Calculated properties

compound; system; method; remark; result
bare Mo(110); "C atom (bonded to H, 2 C and Ru; one of 4 alike) of intact adsorbed tricarbonyl(1,3-cyclohexadiene)ruthenium, coverage 0.89 per nm²"; r2SCAN on r2SCAN+rVV10 geometries; a charge-transfer final state, so the main line may lie higher; "Bader charge on C in the core-hole state, including the charge of the hole -1.15 e; Bader electron gain ΔN of the adsorbate in response to core ionization (overestimates the transferred charge) 0.82"
CH3-functionalized a-SiO2 with 4.1 Si-CH3 sites per nm²; "C atom (in a molecule with no bond to the surface; bonded to O and Co; one of 6 alike) of intact adsorbed dicobalt hexacarbonyl tert-butylacetylene, surface coverage 0.69 nm⁻²"; r2SCAN on r2SCAN+rVV10 geometries; one small patch, and a learned potential made the glass; "Bader charge on C in the ground state 0.99 e; range of initial-state C 1s core-level shifts among like atoms (max − min) 0.25 eV"